HSE06 on r²SCAN geometries gives Be dopant on the Si sublattice at the C core of the 30° Shockley partial on the basal plane in silicon carbide (SiC) (space group P6$_3$mc) (4H polytype, Burgers vector 1/3⟨1-100⟩, line along ⟨11-20⟩, glide plane (0001), core structure: glide set, with its core atoms paired along the line, one defect per 12.3 Å of line) (remark: the same calculation in r2SCAN missed its lab check in Si) a binding energy to the dislocation (positive if they attract, Fermi level at mid-gap, charge -1 at the core and -2 in the bulk) of 0.56 eV, a binding energy to the dislocation (positive if they attract, charge 0) of 1.78 eV, a binding energy to the dislocation (positive if they attract, charge -1) of 1.01 eV and a binding energy to the dislocation (positive if they attract, charge -2) of 0.14 eV.
r2SCAN predicts that interstitial Zn at the perfect screw dislocation in Si (space group Fd-3m) (Burgers vector 1/2⟨110⟩, line along ⟨110⟩, core structure: glide set, reconstructed with a double period, one defect per 15.4 Å of line) (remark: this method missed its lab check; the clean core has a lower form, which was corrected for) has a binding energy to the dislocation (positive if they attract, Fermi level at mid-gap, charge 0 at the core and +1 in the bulk) of 1.34 eV, a binding energy to the dislocation (positive if they attract, charge +2) of 1.02 eV, a binding energy to the dislocation (positive if they attract, charge +1) of 1.06 eV and a binding energy to the dislocation (positive if they attract, charge 0) of 1.35 eV.